{"formula": "dried a-SiO2 substrate with strained Si exposed at the surface and free OH at 1.4 groups/nm²", "case": "reaction O-H* + Hf(NMe2)4 → O-Hf(NMe2)3* + HNMe2 (Hf(NMe2)4 = tetrakis(dimethylamido)hafnium) at a full inhibitor layer of butanethiol (bound by BuSH → C4H9S* + H*; 0.7 per nm²), 1.45 nm² surface unit cell, gas-phase pressure of 10 Pa", "xc": "transition-state theory on optB88-vdW//r²SCAN+rVV10", "remark": "not checked against measurements; from a constrained structure, not a true saddle; one patch of a glass that a learned potential made; the slab has a lower form; with estimated vibrations", "Arrhenius activation energy Ea with the adsorbed state as initial state, T = 250 °C [eV]": 0.96, "decadic logarithm of the rate coefficient in s⁻¹ for reaction out of the adsorbed state at 250 °C": 3.9, "log10 of the backward rate constant (s⁻¹) at 250 °C": 1.6, "decadic logarithm of the reaction probability per incident molecule at 250 °C": -0.9}